DFT results

Formula	Symmetry	System	Theory	Remark	Result
monoclinic Tl2Fe3S4	#12	-	HSE06	-	DOS within ~0.4 eV of E_F 0.358 states/eV per atom
monoclinic Mg5Rh6Bi	#12	neutral Mg vacancy (site 1 of 3), periodic cell with 36 atoms	r²SCAN+D3(BJ)	-	DOS within ~0.4 eV of E_F 0.419 states/eV per atom
tetragonal La8Sb5Te	#82	Pb replacing Sb (site 2 of 2), 1 in every 10 substituted	r2SCAN	-	DOS within ~0.4 eV of E_F 0.919 states/eV per atom
monoclinic Sc6SbS4	#11	Pb replacing Sb, 1 in every 4 substituted	r2SCAN	-	DOS within ~0.4 eV of E_F 0.579 states/eV per atom
orthorhombic NbAgIn	#63	-	PBEsol	-	DOS within ~0.4 eV of E_F 0.939 states/eV per atom
tetragonal Sc4Ge2O	#139	Al replacing Ge, 1 in every 10 substituted	HSE12s	doubtful: the cells may differ in a second way, such as a distortion that only some of them made, so their differences needn't come from the stated change	DOS within ~0.4 eV of E_F 0.629 states/eV per atom
cubic TbNi4Au	#216	-	r2SCAN	-	DOS within ~0.4 eV of E_F 1.175 states/eV per atom; degree of spin polarisation around E_F -49.35 %; max. atomic spin moment m_s 5.906 Bohr magnetons
tetragonal Sr2CoO2Cl2	#139	Fe replacing Co, 1 in every 5 substituted	r2SCAN	doubtful: the run may have ended in a false, metastable or unconverged electronic or spin state	DOS within ~0.4 eV of E_F 0.196 states/eV per atom; degree of spin polarisation around E_F -72.85 %
Co3Ni5	P2/m	neutral Co-on-Ni antisite (site 1 of 3), 32-atom cell	HSE06	doubtful: the cells may be in different spin or electronic states, so their differences needn't come from the stated change	DOS within ~0.4 eV of E_F 0.273 states/eV per atom; degree of spin polarisation around E_F -28.47 %; net spin magnetization integrated over the cell 39.85 Bohr magnetons; max. atomic spin moment m_s 2.134 Bohr magnetons
tetragonal Mn2AlZn	#123	-	optB86b-vdW	-	DOS within ~0.4 eV of E_F 0.669 states/eV per atom; degree of spin polarisation around E_F -35.26 %; max. atomic spin moment m_s 2.659 Bohr magnetons
hexagonal Sc3Zr3MnBi2	#189	-	r2SCAN	-	DOS within ~0.4 eV of E_F 0.802 states/eV per atom; degree of spin polarisation around E_F 36.90 %; max. atomic spin moment m_s 2.984 Bohr magnetons
orthorhombic Mg2Au3Cu	#65	-	MS-B86bl	doubtful	DOS within ~0.4 eV of E_F 0.265 states/eV per atom
trigonal Rh3NiAl6	#156	neutral Ni-on-Rh antisite (site 2 of 3), periodic cell with 30 atoms	HSE06	-	DOS within ~0.4 eV of E_F 0.367 states/eV per atom
tetragonal CaIn2Ga2	#139	neutral In-on-Ga antisite, periodic cell with 25 atoms	HSE12	-	DOS within ~0.4 eV of E_F 0.217 states/eV per atom
Y9AgPd5Cu3	Cm	close pair	HSE06	-	DOS within ~0.4 eV of E_F 0.552 states/eV per atom
tetragonal Ru6IrAg	#123	neutral Ag vacancy, periodic cell with 32 atoms	HISS	-	DOS within ~0.4 eV of E_F 0.850 states/eV per atom